DFT results

Task: estimate the r²SCAN+U, scaled to measurement result for CaCN2 (calcium carbodiimide) (R-3m).
Answer: energy of Mn²⁺'s emission from r2SCAN+U 1.91 eV

Task: estimate the r²SCAN+U, scaled to measurement result for CdK2P2O7 (C2).
Answer: energy of Mn²⁺'s emission from r2SCAN+U 2.08 eV